Calculated properties

According to r2SCAN+U, zinc-blende CoO has a largest atomic magnetic moment of 2.44 μB, a μ_0M_s of 0.00 T and an energy gain of the FM state over the most stable alternative spin configuration of -90 meV per magnetic atom. In experiments on CoO (rock salt, Fm-3m), the ordered moment is 3.8 μB (for Co).
At the r²SCAN level, tetragonal Ba2Mg2PtZn5 in No. 99 shows a ΔHf of -0.3 eV per atom.
According to the learned potential PET-MAD, at its own relaxed structure and not DFT's, monoclinic B8BaN4O7 in No. 5 has a relaxed volume (MLIP only) of 11.49 Å³/atom, a formation energy (MLIP relaxation, no DFT) of -2.186 eV per atom and an E_hull (ML potential only, no DFT relaxation) of 63 meV atom⁻¹.
According to r²SCAN, LiLuF4 in P4/nbm has a density ρ of 6.33 g/cm3, an energy relative to competing phases of 20 meV atom⁻¹ and a crystal binding energy relative to isolated atoms of 5.56 eV per atom. Experiment gives LiLuF4 (scheelite, I41/a) a density of 6.186 g/cm³ (300 K).
At the PBE level, orthorhombic O2Zr in No. 51 shows a magnetization M of 0.0 μB per atom.
According to r²SCAN, cubic GeMnO6Sr2 in No. 225 has a computed energy gap of 0.7 eV.
According to r2SCAN+U, Y2Mn6O9 in C2/m has a computed energy gap of 2.1 eV.
According to r2SCAN+D3, rhombohedral CuI2La2 in No. 166 has a computed energy gap of 0.0 eV.